Calculated properties

Compound & Symmetry & Case & Functional & Remark & Surface energy σ [J/m²] \\
\hline
CaTl3(111) surface & Pm-3m & 16.5 Å slab & r²SCAN+SOC & doubtful: it includes the strain energy of another functional's geometry & 0.43 \\
Mg7InSn2(100) surface & I4/mmm & 7.2 Å slab & DFT-PBEsol & - & 0.65 \\
RhBi4 & P4/nbm & (110) surface, 6.6 Å film & DFT (LDA) & doubtful: it includes the strain energy of another functional's geometry & 0.77 \\
GaAl4As2Sb3(010) surface & Cm & 4.2 Å slab & DFT (LDA) & doubtful: it includes the strain energy of another functional's geometry & 0.67 \\
Ni3Cu2(10-11) surface & R-3m & 6.4 Å slab & DFT (r2SCAN) & doubtful & 2.21 \\
Mg2Cd2HgS5(010) surface & Cm & 8.2 Å slab & rSCAN & doubtful: it includes the strain energy of another functional's geometry & 0.49 \\
CaLa2Pt2(100) surface & P4/mbm & 11.9 Å slab & DFT (r2SCAN) & - & 0.99 \\
V2Ni3 & Cmcm & (100) surface, 6.3 Å film & MEAM (force field) & - & 2.37 \\
MgNi6In5(100) surface & C2/m & 19.6 Å slab & r²SCAN+rVV10 & doubtful: it includes the strain energy of another functional's geometry & 1.35 \\
Ti2PBi(11-20) surface & P6_3/mmc & 9.1 Å slab & hybrid DFT (HSE06) & doubtful: it includes the strain energy of another functional's geometry & 1.46 \\
Pd3Ge4 & R-3m & (11-20) surface, 7.9 Å film & DFT-PBEsol & - & 1.06 \\
Ti6AuAs2(10-10) surface & P-62m & 12.1 Å slab & hybrid DFT (HSE06) & doubtful: it includes the strain energy of another functional's geometry & 2.10 \\
germanium ditelluride(110) surface & I-42d & 8.2 Å slab & PET-OMAD-S+D3(BJ) (machine-learned potential) & - & 0.55 \\
MgTi2C & R-3m & (11-20) surface, 7.7 Å film & DFT (r2SCAN) & - & 2.25 \\
Au3Ag8(100) surface & C2/m & 8.7 Å slab & SevenNet-l3i5 (machine-learned potential) & - & 0.97 \\
CdZn3Se3Te(11-20) surface & P3m1 & 6.2 Å slab & hybrid DFT (HSE06) & - & 0.22 \\
vacancy-ordered double perovskite rubidium hexachlorozirconate(111) surface & - & 11.7 Å slab & BEEF-vdW & doubtful: it includes the strain energy of another functional's geometry & 0.13 \\
Ga2AlB2As5(010) surface & Cm & 3.7 Å slab & MACE-MPA-0 (machine-learned potential) & - & 0.44 \\
Ti2NbZn3(110) surface & P4/mmm & 6.0 Å slab & PET-MAD-S 1.6 (machine-learned potential) & - & 2.04 \\
Li2TeS3(010) surface & P2_1/c & 5.7 Å slab & hybrid DFT (HSE06) & doubtful: it includes the strain energy of another functional's geometry & 0.38 \\
Sc2NO & C2/c & (001) surface, 11.1 Å film & r²SCAN+D3(BJ) & - & 1.75 \\
Ca2MgO3(001) surface & Immm & 4.9 Å slab & r²SCAN+D4 & - & 1.82 \\
Cs5F4Cl(110) surface & C2/m & 8.1 Å slab & DFT-PBEsol & - & 0.21 \\
ScRh4Ga3(10-10) surface & R-3m & 6.2 Å slab & DFT (r2SCAN) & - & 1.88 \\